Calculated properties

1. TiVO3 (space group R3c), (0001) surface: r2SCAN+U+rVV10 (remark: may be polar) specific surface energy 1.79 J m-2
2. Sc3CO2 (space group Immm), (105) surface: r²SCAN specific surface energy 1.44 J m-2
3. cubic ordered Zr₀.₁₂₅Ti₀.₈₇₅N (space group Fm3̄m), (100) surface plane: r²SCAN specific surface energy 1.46 J m-2
4. trigonal lithium strontium palladium arsenide LiSrPd₂As₂ (space group P3̄m1), (011̄1) surface plane: r²SCAN specific surface energy 0.73 J m-2
5. Rh4Al13 (space group C2/m), (20-1) surface: r²SCAN specific surface energy 1.37 J m-2
6. antiperovskite Sc₃InN (space group Pm3̄m), (100) surface plane: r2SCAN+rVV10 specific surface energy 1.64 J m-2
7. monoclinic ordered ZnSiSb₁.₅P₀.₅ (space group C2), (101) surface plane: r²SCAN specific surface energy 0.67 J m-2
8. cubic zirconium ruthenium carbide ZrRu₃C (space group Pm3̄m), (211) surface plane: r²SCAN specific surface energy 2.83 J m-2
9. BiAsS3 (space group Pnma), (100) surface: r²SCAN specific surface energy 0.16 J m-2
10. cubic ordered BaHf₀.₅Ti₀.₅O₃ (space group Fm3̄m), (211) surface plane: r2SCAN+rVV10 specific surface energy 1.52 J m-2
11. tetragonal barium zinc nitride Ba₂ZnN₂ (space group I4/mmm), (110) surface plane: r2SCAN+rVV10 specific surface energy 0.55 J m-2
12. rhombohedral ErCu₄Be intermetallic (space group R3m), (213̄1) surface plane: r²SCAN specific surface energy 1.68 J m-2